First-principles data

rVV10 predicts that Cu2HOCl (space group P4mm, #99) (remark: without LO-TO splitting) has a highest zone-center phonon frequency of 3543 cm⁻¹.

r²SCAN gives HgAl4As4S (space group R3m) (on the lattice of HgGa4As4S) (remark: without LO-TO splitting) a highest zone-center phonon frequency of 464 cm⁻¹.

r²SCAN gives ZrPdGeSi (space group Pmn2_1, #31) (remark: without LO-TO splitting) a highest zone-center phonon frequency of 308 cm⁻¹.

GFN1-xTB (tight binding) predicts that Ge2Si3C3 (space group P3m1, #156) (remark: without LO-TO splitting) has a highest zone-center phonon frequency of 699 cm⁻¹.

PET-MAD-S 1.6 (machine-learned potential) predicts that In4AsPBi2 (space group I-4) (+1.5% biaxial strain in the (001) plane, other dimensions held) (remark: without LO-TO splitting) has a highest zone-center phonon frequency of 277 cm⁻¹.

r²SCAN gives Cs2Sr2PBi (space group P4mm, #99) ((100) in-plane biaxial strain of +3%, no out-of-plane cell relaxation) (remark: without LO-TO splitting) a highest zone-center phonon frequency of 178 cm⁻¹.

GGA-PBEsol predicts that ordered Ba0.5Sr0.5O2 (space group Cmmm, #65) (remark: without LO-TO splitting) has a highest zone-center phonon frequency of 931 cm⁻¹.

r²SCAN predicts that Rh3PtGa2 (space group P2/m) (+3% biaxial strain in the (001) plane, other dimensions held) (remark: without LO-TO splitting) has a highest zone-center phonon frequency of 220 cm⁻¹.